Computed values

CCSD(T)//PBE0-D3(BJ) run on gas-phase reaction EtCpH → cyclo[C(CHCH3)CHCHCHCH] + H2, EtCpH: 1-ethylcyclopentadiene (remark: the same calculation in ωB97M-V missed its lab check on main-group barriers) finished: ΔH‡_298 (single step) = 408.7 kJ mol⁻¹
r2SCAN-D4//ωB97X-D3(BJ) run on gas-phase formation of MoO2(SiHCl2)Cl and HCl from MoO2Cl2 and SiH2Cl2 by silylation (remark: not checked against measurements) finished: Δ‡H at 298 K (singlet PES, referenced to separated reactants) = 156.4 kJ mol⁻¹
ωB97M(2)//PBE0-D3(BJ) run on gas-phase reaction MoHCl3(thf)2 → MoCl2(thf)2 + HCl, thf: tetrahydrofuran (remark: not checked against measurements; the products need a change of spin) finished: ΔH^‡(298 K), single step = 191.1 kJ mol⁻¹
r2SCAN-D4//PBE0-D3(BJ) run on gas-phase reaction Ti(CH3CH(CH3)O)4 → Ti(CH3CH(CH2)O)(CH3CH(CH3)O)2 + CH3CH(CH3)OH (remark: the same calculation in ωB97M-V missed its lab check on main-group barriers; the saddle lies below the separated products) finished: ΔH‡_298 (single step) = 191.4 kJ mol⁻¹
CCSD(T)//PBE0-D3(BJ) run on gas-phase reaction NbO(OtBu)3 → NbO(OH)(OtBu)2 + Me2C=CH2 (remark: not checked against measurements) finished: ΔH^‡(298 K), single step = 228.6 kJ mol⁻¹
CCSD(T)//PBE0-D3(BJ) run on gas-phase reaction GeCl3(OEt) → GeCl3(OH) + C2H4 (remark: not checked against measurements) finished: ΔH^‡(298 K), single step = 248.5 kJ mol⁻¹
ωB97M-V//PBE0-D3(BJ) run on the gas-phase reaction AlMe2(vinyl) → AlHMe2 + C2H2 (remark: not checked against measurements) finished: ΔH^‡(298 K), single step = 191.9 kJ mol⁻¹, one-step activation free energy at 298 K and 1 bar = 197 kJ mol⁻¹, one-step activation free energy at 500 K and 1 bar = 198 kJ mol⁻¹, one-step activation free energy at 700 K and 1 bar = 198 kJ mol⁻¹
PW6B95-D3(BJ)//ωB97X-D3(BJ) run on gas-phase conversion of the N,N'-dimethylacetamidinate complex Rh(Me-amd)(CO) to RhH(Me-amd)(NH2)(CO) by oxidative addition of NH3, Me-amd: N,N'-dimethylacetamidinate (remark: the same calculation in ωB97M-V missed its lab check on activation energies) finished: Δ‡H at 298 K (singlet PES, referenced to separated reactants) = 12.3 kJ mol⁻¹